DFT results

Formula & System & Functional & Remark & Quadrupole coupling C_Q of ¹⁷O [MHz] & Field-gradient asymmetry η \\
\hline
reduced-density amorphous InGaZnO$_{4}$ (ρ = 5.24 g cm⁻³) & O atom (neighbours Ga at 1.82 Å (which has 3 O), Zn at 1.92 Å (4 O), Ga at 1.95 Å (5 O); 2.71 Å from the defect) at interstitial H (charge -1; as H on metal; nearest metals Ga at 1.6 Å, Zn at 1.8 Å, Ga at 3.0 Å, Zn at 3.2 Å and Ga at 3.3 Å) & DFT-r2SCAN & such values missed their lab check; a learned potential made the glass; usually not the lowest form at this charge & 5.46 & 0.54 \\